Simulation summary

B3LYP-D4/C-PCM gives the transition state in the aqueous cleavage of the Si-N bond of SiH3-NHSiH3 (a cluster model of hydrogen-rich nitride or polysilazane) by H3PO4 (3 further explicit waters, etchant at 1 mol/L, direct path with no adduct; at this point: Si-O forms and Si-N breaks) a d(Si–N) for the bond to the leaving group of 1.991 Å, a magnitude of the imaginary frequency ν‡ of 256 cm^-1, a bond-forming Si–O distance of 1.843 Å and an attack angle relative to the bond to the leaving group of 82 deg.
B3LYP-D4/C-PCM predicts that the third transition state in the aqueous cleavage of the Si-N bond of SiF3-NHSiH3 (a cluster model of silicon nitride) by two HF (3 further explicit waters, etchant at 1 mol/L, its parts already together, associative path; at this point: Si-F forms and H transfer) has a d(Si–N) for the bond to the leaving group of 1.916 Å, a magnitude of the imaginary frequency ν‡ of 69 cm^-1, a bond-forming Si–F distance of 2.756 Å and an attack angle relative to the bond to the leaving group of 89 deg.
ωB97X-D3(BJ) predicts that gaseous SiN⁻ (singlet, anion of: silicon mononitride) has a Si–N interatomic distance of 1.572 Å.
B3LYP-D4/C-PCM gives the first intermediate (IM1) in the aqueous reaction of the OH⁻ ion with Si(NH$_2$)$_3$-NH$_2$ (silicon nitride cluster model, Si-N cleavage) (3 further explicit waters, etchant at 1 mol/L, associative path; at this point: adduct) a d(Si–N) for the bond to the leaving group of 1.791 Å, a new-bond length d(Si–O) of 1.820 Å and an angle between the newly bound group and the leaving group at the reaction center of 90 deg.